Simulation summary

GGA-PBEsol predicts that Ag$_{2}$BaS$_{4}$V (I222) has a bulk modulus B of 46 GPa.
PET-OMat-S (machine-learned potential) predicts that Cd$_{3}$HgMg$_{2}$S$_{6}$ (P3m1) has a lowest q = 0 optical phonon frequency ν$_{opt}$ (minus sign if imaginary) of 22.20 cm^-1, an average κ$_{L}$ at 300 K of 4.279 W/(m·K), a phonon thermal conductivity perpendicular to the c-axis at 300 K of 5.374 W/(m·K), a c-axis component of the lattice thermal conductivity tensor at 300 K of 2.089 W/(m·K) and an average κ$_{L}$ at 300 K (isotopically pure) of 4.399 W/(m·K).
DD-r²SCANH gives RbK4CuO2S (P4/mmm) a computed band gap of 4.29 eV.
N12 predicts that Ni3InSn2 (P6/mmm) (remark: doubtful) has a DOS within ~0.2 eV of E$_{F}$ of 0.320 states/eV per atom.
r²SCAN predicts that C$_{4}$HfSn$_{2}$Ti (P3m1) has a mass per unit volume of 6.925 g cm⁻³, a mean nearest-neighbour distance of 2.123 Å, a lattice parameter a of 3.521 Å, a unit cell dimension c of 11.43 Å and a mean bond length between the Sn site and its 4 nearest neighbours of 2.182 Å.
GGA-PBEsol predicts that Ba$_{2}$Li$_{2}$S$_{2}$Se$_{3}$Zr (C2/m) has a cell volume per atom of 24.3 Å^3/atom.
rev-vdW-DF2 predicts that MoSi$_{4}$Ti (F222) has an E$_{form}$ of -0.44 eV per atom.
r²SCAN gives InIr$_{2}$Y$_{2}$ (Immm) (under biaxial strain of +3% in the (100) plane) a lattice parameter a of 4.244 Å, a unit-cell parameter b of 6.070 Å, a unit cell dimension c of 8.570 Å, a mass per unit volume of 10.19 g cm⁻³, a mean nearest-neighbour distance of 2.801 Å and a minimum distance from Ir to its nearest neighbors of 2.599 Å.